## F-terminated m-HfO2(-111) (18.3 F nm⁻²), C atom (bonded to 2 H, C and Zn; C-C 1.53 Å, C-Zn 1.92 Å) of intact adsorbed ZnEt2, adsorbate coverage of 0.76 per nm²
PBEsol ΔSCF on r²SCAN+rVV10 geometries results
remark: its lab check passed, but had no case like this; the surface is metastable, as it has a lower form; a bond of the surface opens
binding energy Eb of the carbon 1s level with respect to the vacuum level of the surface without adsorbates (calibrated to one measured line): 289.19 eV